| Crystal | Case | Method | Remark | Result |
|---|---|---|---|---|
| H2O on (111)-oriented diamond with a single hydrogen atom bonded to every surface carbon | adsorbed without dissociation, 1.14/nm² | rev-vdW-DF2//r2SCAN+rVV10 | not checked against measurements | adsorbate binding energy E_b (more negative = stronger binding) -0.10 eV |
| SiF2 adsorbed on Si-precovered Mo(110) with 14.3 Si atoms per nm² | 1.12 nm² surface supercell | rev-vdW-DF2 | this method missed its lab check on clean surfaces | adsorption energy ΔE_ads (exothermic negative) -1.65 eV; weakening of adsorption relative to the clean surface (positive if weaker) 0.75 eV |
| atomic chlorine adsorbed on CoSi2(110) exposing both Co and Si atoms | - | r2SCAN+rVV10//rev-vdW-DF2 | the same calculation in rev-vdW-DF2 missed its lab check | adsorption energy ΔE_ads (exothermic negative) -3.52 eV; energy of formation from HCl(g) and H2(g) -1.25 eV |
| SiCl4 on clean α-MoO3(010) | adsorbed without dissociation, 0.77/nm² | r2SCAN+rVV10 | not checked against measurements | adsorbate binding energy E_b (more negative = stronger binding) -0.34 eV |
| C2H4/amorphous InGaZnO4 adsorption system with a bare substrate | adsorbed without dissociation, 0.86/nm² | r2SCAN+rVV10 | not checked against measurements; one small patch, and a learned potential made the glass; a bond of the surface opens | adsorbate binding energy E_b (more negative = stronger binding) -1.36 eV |
| CHF3 on fluorinated wurtzite ZnO(10-10) with 11.9 F/nm² | adsorbed without dissociation, 0.75/nm² | r2SCAN+rVV10 | not checked against measurements; the surface is metastable, as it has a lower form | adsorbate binding energy E_b (more negative = stronger binding) -0.43 eV |
| CO adsorbed on I-precovered Ru(0001) with 4.9 I atoms per nm² | 1.02 nm² surface supercell | rev-vdW-DF2 | this method missed its lab check on clean surfaces | adsorption energy ΔE_ads (exothermic negative) -2.02 eV; weakening of adsorption relative to the clean surface (positive if weaker) 0.00 eV |
| adsorption system of CF4 on hydroxylated Y2O3(111) (bixbyite), 3.1 bridging OH nm^-2 | adsorbed without dissociation, 0.52/nm² | HSE06-D3//r2SCAN+rVV10 | not checked against measurements | adsorbate binding energy E_b (more negative = stronger binding) -0.28 eV |
| adsorbed CH3CCH on ε-TaN(10-11) (N termination) | - | RPBE//rev-vdW-DF2 | the same calculation in rev-vdW-DF2 missed its lab check | adsorption energy ΔE_ads (exothermic negative) -2.45 eV; energy of formation from CH4(g) and H2(g) 2.52 eV |
| freestanding monolayer h-BN with adsorbed NO | adsorbed without dissociation, 0.74/nm² | ωB97M-V//r2SCAN+rVV10 | not checked against measurements | adsorbate binding energy E_b (more negative = stronger binding) -0.13 eV |
| atomic S adsorbed on fluorinated α-Al2O3(0001), with 15.3 bridging F per nm² | at an adsorbate coverage of 0.73 per square nanometre | rev-vdW-DF2//r2SCAN+rVV10 | not checked against measurements | adsorbate binding energy E_b (more negative = stronger binding) -0.12 eV |
| RuCp2 adsorbed on Si(100)-(2×1), with one NH2 and one H on each dimer, and every NH2 on the same side of the row | coverage 0.85 per nm², intact | RPBE-D3//r2SCAN+rVV10 | not checked against measurements | adsorbate binding energy E_b (more negative = stronger binding) -0.63 eV |
| AlH2(N(CH3)2) adsorption on Al/Sc-terminated Al3Sc(111) | - | optB88-vdW//rev-vdW-DF2 | the same calculation in rev-vdW-DF2 missed its lab check | adsorption energy ΔE_ads (exothermic negative) -2.07 eV; formation energy referenced to solid Al and gas-phase CH4, NH3 and H2 0.09 eV |
| H2S adsorbate on a bare m-ZrO2(-111) slab | adsorbed without dissociation, 0.75/nm² | r2SCAN+rVV10 | not checked against measurements; at best metastable, as a reacted form is lower in r2SCAN+rVV10 | adsorbate binding energy E_b (more negative = stronger binding) -0.84 eV |
| Ni(CO)4(ads) on Ni(111) | - | rev-vdW-DF2 | this method missed its lab check; some starts fell apart, so it may be short-lived | adsorption energy ΔE_ads (exothermic negative) -2.75 eV; formation energy referenced to solid Ni and gas-phase CH4, H2O and H2 5.41 eV |
| BCl3(ads) on Co(0001) | - | rev-vdW-DF2 | this method missed its lab check | adsorption energy ΔE_ads (exothermic negative) -1.29 eV; ΔE_form with HCl, BH3 and H2 gases as the energy reference -3.71 eV |
| atomic F adsorbed on bare TiN(111), ending in Ti | at an adsorbate coverage of 1.08 per square nanometre | r2SCAN+rVV10 | this method missed its lab check; the slab's magnetism is unchecked; the slab's magnetism is probably much exaggerated | adsorbate binding energy E_b (more negative = stronger binding) -6.45 eV; binding energy relative to ½ F2 (negative = more stable than ½ F2) -5.59 eV |
| Si3H8 adsorbed on C49 TiSi2(021) with Si termination (a < c < b setting) | - | optB88-vdW//rev-vdW-DF2 | the same calculation in rev-vdW-DF2 missed its lab check; an adsorbate has partly split | adsorption energy ΔE_ads (exothermic negative) -0.83 eV; energy of formation from SiH4(g) and H2(g) -0.63 eV |
| ZnEt2 adsorbed on bare Ge(100), with buckled dimers (p(2×2)) | adsorbed without dissociation, 0.78/nm² | ωB97M-V//r2SCAN+rVV10 | the same calculation in r2SCAN+rVV10 missed its lab check; at best metastable, as a reacted form is lower in r2SCAN+rVV10 | adsorbate binding energy E_b (more negative = stronger binding) -1.03 eV |
| Al(NMe2)3 adsorbed on amorphous SiO2 with 4.1 OH per nm² | adsorbed without dissociation, 0.69/nm² | RPBE-D3//r2SCAN+rVV10 | the same calculation in r2SCAN+rVV10 missed its lab check; one small patch, and a learned potential made the glass; counts from the monomer, though the vapour can be largely dimers; the surface is metastable, as it has a lower form; at best metastable, as a reacted form is lower in r2SCAN+rVV10 | adsorbate binding energy E_b (more negative = stronger binding) -1.11 eV |
| SiCl4 adsorbed on the (0001) face of β-Si3N4 carrying 6.0 × 10¹⁴ cm⁻² OH and 6.0 × 10¹⁴ cm⁻² NH | adsorbed without dissociation, 0.67/nm² | ωB97M-V//r2SCAN+rVV10 | not checked against measurements; the surface is metastable, as it has a lower form | adsorbate binding energy E_b (more negative = stronger binding) -0.45 eV |
| SiF3CH3 on Si-terminated NiSi2(111) | - | RPBE//rev-vdW-DF2 | the same calculation in rev-vdW-DF2 missed its lab check | adsorption energy ΔE_ads (exothermic negative) 0.12 eV; E_f (vs. CH4(g), SiH4(g), HF(g), H2(g)) -3.26 eV |
| BuOH adsorbed on bare β-Mo2N(001) | adsorbed without dissociation, 0.69/nm² | rev-vdW-DF2 | the same calculation in r2SCAN+rVV10 missed its lab check; the surface is metastable, as it has a lower form | adsorbate binding energy E_b (more negative = stronger binding) -1.21 eV |
| atomic O adsorbed on bare tetragonal SrTiO3(001), SrO-ended | coverage 0.83 per nm² | r2SCAN+rVV10 | not checked against measurements; the real surface's reconstruction is left out | adsorbate binding energy E_b (more negative = stronger binding) -2.99 eV; binding energy relative to ½ O2 (negative = more stable than ½ O2) -0.16 eV |